DFT results

- TaWCo4 (P63mc), (10-10) surface, 8.1 Å film: HSE06 hybrid DFT (remark: doubtful: it includes the strain energy of another functional's geometry) surface energy per unit area 3.1 J/m^2
- CaMgSc$_{2}$Zn$_{4}$ (R-3m), (10-10) surface plane, 4.1 Å thin film: HSE06 hybrid DFT (remark: doubtful: it includes the strain energy of another functional's geometry) surface energy per unit area 1.1 J/m^2
- Au$_{2}$Ge$_{2}$MgSr (P-3m1), (11-20) surface plane, 8.9 Å thin film: PET-MAD-S 1.6 (machine-learned potential) surface energy per unit area 0.8 J/m^2
- Al$_{2}$CuNiRu (I4mm), (100) surface plane, 7.4 Å thin film: SevenNet-0 (machine-learned potential) surface energy per unit area 2.1 J/m^2
- AsCdCs$_{2}$H (P2$_{1}$/m), (010) surface plane, 4.5 Å thin film: DFT-LDA (remark: doubtful: it includes the strain energy of another functional's geometry) surface energy per unit area 0.3 J/m^2
- Ni$_{4}$Rh$_{3}$ (I4/mmm), (101) surface plane, 7.8 Å thin film: r2SCAN+rVV10 (remark: doubtful: it includes the strain energy of another functional's geometry) surface energy per unit area 2.7 J/m^2
- AsNdOZn (P4/nmm), (100) surface plane, 4.0 Å thin film: MACE-MPA-0 (machine-learned potential) surface energy per unit area 0.8 J/m^2
- dinickel silicide (Fm-3m), (111) surface plane, 6.1 Å thin film: HSE06 hybrid DFT (remark: doubtful: it includes the strain energy of another functional's geometry) surface energy per unit area 1.2 J/m^2
- AlCuNi$_{2}$ (I4/mmm), (100) surface plane, 5.6 Å thin film: MACE-MPA-0 (machine-learned potential) surface energy per unit area 1.9 J/m^2
- MgPb2SSe2 (Imm2), (010) surface, 11.8 Å film: HISS (remark: doubtful: it includes the strain energy of another functional's geometry) surface energy per unit area 0.1 J/m^2
- Cd$_{2}$RaSb$_{2}$ (P-3m1), (10-11) surface plane, 11.1 Å thin film: r2SCAN meta-GGA surface energy per unit area 0.3 J/m^2
- Pd$_{3}$S$_{2}$ (R32), (10-11) surface plane, 8.7 Å thin film: r2SCAN+rVV10 (remark: doubtful: it includes the strain energy of another functional's geometry) surface energy per unit area 0.8 J/m^2
- NaCl-type potassium bromide, (001) surface plane, 13.1 Å thin film: r2SCAN meta-GGA surface energy per unit area 0.1 J/m^2
- IrNi (I4$_{1}$/amd), (100) surface plane, 3.6 Å thin film: r2SCAN meta-GGA surface energy per unit area 2.7 J/m^2
- NiSSe (P2$_{1}$3), (001) surface plane, 14.2 Å thin film: HISS (remark: doubtful: it includes the strain energy of another functional's geometry) surface energy per unit area -0.6 J/m^2
- La5NS4 (I4/mmm), (110) surface, 11.5 Å film: r2SCAN meta-GGA surface energy per unit area 0.5 J/m^2